{"formula": "the gas-phase oxidative addition Ru(CO)4 + Si2H6 → Ru(SiH3)2(CO)4", "xc": "transition-state theory with Eckart tunneling on ωB97M-V//ωB97X-D3(BJ)", "remark": "this method missed its lab check on rates; overstated, as the saddle lies below the reactants; may be far slower at low pressure", "log10 of the rate constant in cm³ molecule⁻¹ s⁻¹ (100 °C, high-pressure limit)": -13.3, "log10 of the rate constant in cm³ molecule⁻¹ s⁻¹ (200 °C, high-pressure limit)": -13.7, "log10 of the rate constant in cm³ molecule⁻¹ s⁻¹ (300 °C, high-pressure limit)": -13.9, "log10 of the rate constant in cm³ molecule⁻¹ s⁻¹ (400 °C, high-pressure limit)": -14.0}
{"formula": "TiI2_ad → TiI_ad + I_ad on TiSi2(021) (C49 phase, Si termination, axes b > c > a)", "xc": "rev-vdW-DF2", "Ti-I distance in the transition state (breaking bond) [Å]": 2.97, "magnitude of the transition state's imaginary frequency (rigid slab) [cm-1]": 9, "net Bader charge on the adsorbate in the transition state [e]": 0.30, "zero-point correction to the forward barrier [eV]": -0.01}
{"formula": "aqueous [Ru(C4H4NO2)(H2O)5]²⁺", "case": "octahedral, doublet, ligand bound by 1 amide N; ligand, in any protonation state: succinimidate", "xc": "ωB97M-V/SMD//B3LYP-D4 with no outer waters", "intrinsic atomic orbital charge on Ru [e]": 1.37, "intrinsic atomic orbital charge on the succinimidate ligand [e]": -0.40, "mean intrinsic atomic orbital charge per water ligand [e]": 0.21, "intrinsic atomic orbital charge on the most positive H [e]": 0.456, "spin population on Ru": 0.93}
{"formula": "Si dangling bond back-bonded to three Si atoms near the Al2O3/Si(001) interface", "case": "0.5 Å into the Si from interface 2, the lower (001) face of Si against Al2O3, total charge +1, reaction: Si-H + H on an anion → bare Si + H2", "xc": "HISS", "remark": "one path at one site in one model; the same calculation in HSE06 missed its lab check", "forward barrier [eV]": 2.16, "reverse barrier [eV]": 0.34, "reaction energy (final less initial state) [eV]": 1.82}
{"formula": "Al(C2H5)2Cl adsorbed at the Al-terminated γ-TiAl(110) surface", "xc": "rev-vdW-DF2", "remark": "some starts fell apart, so it may be short-lived", "zero-point energy change on adsorption [eV]": 0, "net Bader charge on the adsorbate [e]": -1.09, "work function change on adsorption (one adsorbate per 1.37 nm²) [eV]": 0.06, "highest harmonic wavenumber of the adsorbate [cm-1]": 2997}
{"formula": "monoclinic HfO2", "sg": "P21/c", "case": "Se on O's site, on the O site with 4 Hf neighbours at a mean 2.20 Å, net spin 0 μB at charge +4 and 1 μB at charge +3, in a metastable form at charge +3", "xc": "DD-r2SCAN", "remark": "it has rearranged away from the named sites; one charge is never the lowest (negative U); an unsure charge correction; the host also self-traps holes; such barriers missed their lab check, and real ones can be far lower", "classical capture barrier from the configuration-coordinate curves (hole capture at charge +3) [eV]": 0.10, "Marcus capture barrier (hole capture at charge +3) [eV]": 0.08}
{"formula": "polar orthorhombic (Pca21) Hf0.5Zr0.5O2 with Ga on 6.25% of the cation sites and compensating vacancies on 1.56% of the O sites", "case": "(001) film at -1% biaxial strain, one quasi-random Hf15Zr15Ga2O63 cell, single domain, axis 1 the long one and 3 along the polarization as counted from fluorite", "xc": "r2SCAN", "remark": "not checked against measurements", "elastic constant C44 [GPa]": 76, "elastic constant C55 [GPa]": 71, "elastic constant C66 [GPa]": 113}
{"formula": "amorphous Ga-Zn oxide (Ga:Zn = 5:1)", "case": "Ga atom (neighbours O at 1.79, 1.82, 1.89 and 1.90 Å; nearest metal Ga at 2.89 Å; 4.72 Å from the defect) at an O vacancy (charge +1; the missing O was bonded to 3 Ga; nearest metals Ga at 1.6 Å, Ga at 2.7 Å, Ga at 2.8 Å, Ga at 3.1 Å and Ga at 3.4 Å)", "xc": "HSE06 on r2SCAN geometries", "remark": "a learned potential made the glass; this form is never the stable one in HSE06", "net s spin on the atom (in its PAW sphere) [electrons]": 0.001, "net p spin on the atom (in its PAW sphere) [electrons]": 0.001, "net d spin on the atom (in its PAW sphere) [electrons]": 0.000}
{"formula": "β-Si3N4(0001) (NH2: 6.0 nm⁻², NH: 6.0 nm⁻²)", "case": "gain peak (mostly the C-H stretch of CH3 bonded to N; the lower in wavenumber of 2 such) in the infrared difference spectrum (after less before, reacting groups only, field normal to the surface, 20 cm-1 line width) of the step N-H* + Hf(NMe2)4 → N-Hf(NMe2)3* + HNMe2, 1.5 nm² cell", "xc": "r2SCAN+rVV10", "remark": "not checked against measurements; the product may have lower forms", "infrared intensity gained (per cell, as that of one line of the same height) [km/mol]": 190}
{"formula": "reaction Rh(acac)(cod)* → Rh(CH3C(O)CHC(CH2)O)(cod)* + H* on Rh(111) precovered with 5.7 NH per nm²", "case": "1.57 nm² cell, acac: acetylacetonate, cod: 1,5-cyclooctadiene", "xc": "harmonic transition-state theory on rev-vdW-DF2", "remark": "this method missed its lab check on clean surfaces' barriers; may be too fast, as any rise to the separated fragments isn't counted", "log10 of the forward rate constant in s⁻¹ (200 °C)": -1.3, "log10 of the forward rate constant in s⁻¹ (300 °C)": 0.8, "log10 of the forward rate constant in s⁻¹ (400 °C)": 2.3}
{"formula": "gaseous POF3", "xc": "PBE0-D3(BJ)", "P-O distance [Å]": 1.44, "P-F distance [Å]": 1.53}
{"formula": "gaseous Hf(NEt2)2", "case": "name: bis(diethylamido)hafnium", "xc": "ωB97M-V//ωB97X-D3(BJ)", "Hf 6s share of the orbital emptied by vertical ionization [%]": 60, "Hf 5d share of the orbital emptied by vertical ionization [%]": 32, "root-mean-square radius of the orbital emptied by vertical ionization [Å]": 1.9}
{"formula": "the aqueous conversion of [In(C4H5NO4)(H2O)4]⁺ (capped octahedral, singlet, ligand bound by 1 amine N and 2 carboxyl O) to [In(C4H5NO4)(H2O)3]⁺ (octahedral, singlet, ligand bound by 1 amine N and 2 carboxyl O)", "case": "balanced by liquid water; ligand, in any protonation state: iminodiacetate", "xc": "ωB97M-V/SMD//B3LYP-D4 with 12 explicit outer waters and a learned potential's vibrations", "remark": "not checked against measurements; unsure by about 10 kJ/mol", "standard Gibbs energy change at 25 °C [kJ/mol]": 13.0}
{"formula": "Si-Sn bond breaking by F⁻(aq) in SiGeSn modeled as a SiH3-SnH3 cluster", "case": "3 further explicit waters, etchant at 1 mol/L, associative path", "xc": "ωB97M-V/C-PCM//B3LYP-D4", "remark": "this method missed its lab check; no saddle was found, so a constrained structure stands in for it", "Gibbs energy of the second transition state relative to the separated reactants (Si-Sn breaks, 25 °C) [kJ/mol]": 25.9, "Gibbs energy of the third transition state relative to the separated reactants (Si-O forms, 25 °C) [kJ/mol]": 18.4}
{"formula": "clean TiN(100) surface", "case": "surface N atom (bonded to 5 Ti, and to C of the adsorbate; 0.4 Å above the adsorbate-free surface's top heavy atom) beside intact adsorbed tBuCOOH, coverage 0.86 per nm²", "xc": "RPBE ΔSCF on r2SCAN+rVV10 geometries", "remark": "its lab check passed, but had no case like this; at best metastable, as a reacted form is lower", "core-level N 1s binding energy (from the Fermi level, calibrated to one measured line) [eV]": 397.39, "core-level N 1s binding-energy shift (relative to the substrate's own line) [eV]": 0.17}
{"formula": "the aqueous cleavage of the Ti-N bond of Ti(OH)3-NHTi(OH)3 (a cluster model of the oxidised surface of a nitride of Ti) by acid hydrolysis with H3O⁺", "case": "3 further explicit waters, etchant at 1 mol/L, hydrolysis", "xc": "r2SCAN-D4/SMD//B3LYP-D4", "remark": "this method missed its lab check; includes the metal's uptake of water; the metal may hold too few waters; forms with a further bridge, which can be much lower, were left out", "Gibbs energy of the reactant complex relative to the separated reactants (25 °C) [kJ/mol]": -37.1, "Gibbs energy of the transition state relative to the separated reactants (Ti-N breaks, 25 °C) [kJ/mol]": -6.9, "Gibbs energy of the product complex relative to the separated reactants (25 °C) [kJ/mol]": -82.5}
{"formula": "a bilayer of GaSe-type In2SSe (Se-In-In-S from the bottom) on InSe in AbbA CaaC stacking", "case": "sites lettered from the bottom, anions in capitals, strained to a common lattice", "xc": "rev-vdW-DF2", "remark": "not checked against measurements; sensitive to the choice of valence shells", "energy relative to AbbA BccB stacking [meV per unit cell]": -0.42, "interlayer spacing between the facing atomic planes [Å]": 3.027}
{"formula": "amorphous In-Ga-O with In:Ga = 1:1", "case": "O atom (bonded to 2 In and 1 Ga; 2.92 Å from the defect) at an O vacancy holding one H (charge -1; as H on metal; the missing O was bonded to 3 In; nearest metals In at 1.7 Å, In at 1.9 Å, In at 2.4 Å, Ga at 3.4 Å and In at 3.4 Å)", "xc": "LAK on r2SCAN geometries", "remark": "such values missed their lab check; a learned potential made the glass; metals trap two of the electrons, and in HSE06 such forms are almost never as stable as charge +1; the sign means little, as η is near 1", "quadrupole coupling C_Q of ¹⁷O [MHz]": -4.82}
{"formula": "P21/c Hf0.5Zr0.5O2 with 6.25% of the cations replaced by Cd, charge-balanced by O vacancies at 3.12% site concentration", "case": "stress-free, one quasi-random Hf15Zr15Cd2O62 cell", "xc": "r2SCAN", "remark": "not checked against measurements", "mean optical permittivity": 4.64}
{"formula": "2×1 reconstruction of the Si0.5Ge0.5 (100) surface terminated with one chlorine per dimerized atom", "case": "reaction SiH4 → SiH3* + H* (opening one of the surface's Si-Ge bonds), 1.22 nm² cell, gas at 10 Pa", "xc": "transition-state theory on ωB97M-V//r2SCAN+rVV10", "remark": "r2SCAN+rVV10 missed its lab check on sticking probabilities; one random arrangement of the alloy; with estimated vibrations", "log10 of the rate constant of the reaction from the adsorbed state in s⁻¹ (250 °C)": -8.4}
{"formula": "SiClI3 on Ni-terminated delta-Ni2Si(100) (axes b < a < c)", "xc": "detailed balance with unit sticking on rev-vdW-DF2", "remark": "this method missed its lab check on binding energies; some starts fell apart, so it may be short-lived", "log10 of the desorption rate constant in s⁻¹ (200 °C)": -2.0, "log10 of the desorption rate constant in s⁻¹ (300 °C)": 1.3, "log10 of the desorption rate constant in s⁻¹ (400 °C)": 3.6}
{"formula": "cyclo[C(CH(CH3)2)CH2CH2C(CH3)CHCH](ads) → cyclo[C(CH(CH3)2)CHCH2C(CH3)CHCH](ads) + H(ads) on Ru(10-11)", "xc": "rev-vdW-DF2", "remark": "not checked against measurements", "reaction energy (each species adsorbed separately) [eV]": -0.67}
{"formula": "amorphous In-Zn oxide (In:Zn = 1:2)", "case": "O atom (bonded to 2 In and 2 Zn; 2.39 Å from the defect) at interstitial H (charge -1; as H on metal; nearest metals Zn at 1.6 Å, In at 2.0 Å, Zn at 2.3 Å, Zn at 2.8 Å and In at 3.3 Å)", "xc": "LAK on r2SCAN geometries", "remark": "such values missed their lab check; a learned potential made the glass; usually not the lowest form at this charge", "quadrupole coupling C_Q of ¹⁷O [MHz]": 2.58}
{"formula": "tetragonal (P42/nmc) ZrO2 with Ge on 6.25% of the cation sites", "case": "clamped to the polar phase's (111) plane at 0% biaxial strain, in its own lowest orientation, one quasi-random Zr30Ge2O64 cell", "xc": "LDA", "remark": "the same calculation in r2SCAN+rVV10 missed its lab check", "mean static permittivity (at fixed strain)": 34.7, "static permittivity normal to the film (at fixed strain, with its fourfold axis at about 55° to the film's normal)": 34.6, "lowest principal static permittivity (at fixed strain)": 21.7, "middle principal static permittivity (at fixed strain)": 38.7, "highest principal static permittivity (at fixed strain)": 43.7}
{"formula": "yttrium palladium silicide YPd2Si2", "sg": "I4/mmm, #139", "case": "r2SCAN structure", "xc": "r2SCAN", "product ρλ of resistivity and mean free path (constant mean free path, along a) [×10⁻¹⁶ Ω m²]": 14.9, "product ρλ of resistivity and mean free path (constant mean free path, along c) [×10⁻¹⁶ Ω m²]": 7.56, "product ρλ of resistivity and mean free path (constant mean free path, from the conductivity's mean over directions) [×10⁻¹⁶ Ω m²]": 11.3}
{"formula": "the reaction CH* → C* + H* on Mo/Si-terminated tetragonal MoSi2(110)", "xc": "r2SCAN+rVV10//rev-vdW-DF2", "remark": "the same calculation in rev-vdW-DF2 missed its lab check", "activation barrier from the adsorbed reactant [eV]": 1.81}
{"formula": "the reaction C2H2* → 2 CH* on Mo(110)", "xc": "RPBE//rev-vdW-DF2", "remark": "not checked against measurements", "reaction energy (each species adsorbed separately) [eV]": -0.05}
{"formula": "In-Ga-Zn oxide (amorphous, 1:2:1 metal atomic ratio)", "case": "Ga atom (bonded to 4 O at 1.81 to 1.93 Å), defect-free, quenched sample 1", "xc": "r2SCAN", "remark": "such values missed their lab check; a learned potential made the glass", "quadrupole coupling C_Q of ⁷¹Ga [MHz]": 16.7, "field-gradient asymmetry η": 0.64}
{"formula": "Si dangling bond with two N and one O back bonds near the Si(001)/Si2N2O interface", "case": "3.5 Å into the amorphous Si2N2O from interface 1, total charge 0, reaction: Si-H + H2O → Si-OH + H2", "xc": "r2SCAN + harmonic transition-state theory", "remark": "one path at one site in one model; only H's modes are counted; no tunnelling; not checked against measurements", "kinetic isotope effect on the forward rate, hydrogen over deuterium (at 125 °C)": 4.6, "kinetic isotope effect on the forward rate, hydrogen over deuterium (at 400 °C)": 2.6, "kinetic isotope effect on the reverse rate, hydrogen over deuterium (at 125 °C)": 2.2, "kinetic isotope effect on the reverse rate, hydrogen over deuterium (at 400 °C)": 2.0}
{"formula": "interstitial H in amorphous In-Ga oxide (In:Ga = 1:2)", "case": "180-atom sample no. 3, Fermi level at the conduction band minimum, against ½H2", "xc": "HSE06 (relaxed in HSE06)", "remark": "a learned potential made the glass; not checked against measurements", "formation energy at the most stable site (charge +1) [eV]": -0.71, "formation energy at the most stable site (charge -1, counting only the hydride at -1) [eV]": 0.67, "formation energy at the most stable site (charge -1, as a hydroxyl beside two trapped electrons) [eV]": 0.37}
{"formula": "amorphous InGaZnO4", "case": "Ga atom (bonded to 4 O; 3.88 Å from the defect) at interstitial H (charge -1; as a hydroxyl; nearest metals In at 2.5 Å, In at 2.5 Å, In at 2.6 Å, Zn at 2.9 Å and Ga at 3.1 Å)", "xc": "r2SCAN", "remark": "not checked against measurements; a learned potential made the glass; metals trap two of the electrons, and in HSE06 such forms are almost never as stable as charge +1; includes a lasting rearrangement of the glass; without the cell's charged background, about 0.2 eV higher per unit of positive charge; with the core hole its sign may differ", "initial-state Ga 1s binding-energy shift (relative to its element's mean in the defect-free film) [eV]": -0.18, "initial-state Ga 1s binding-energy shift (relative to the same atom without the defect) [eV]": 0.27}
{"formula": "gaseous BMe2(PH3)⁻", "case": "singlet, anion of: dimethyl(phosphine)boron", "xc": "ωB97X-D3(BJ)", "B-C distance (center to ligand) [Å]": 1.593, "B-P distance [Å]": 1.850, "C-B-C angle [degrees]": 119, "C-B-P angle [degrees]": 121}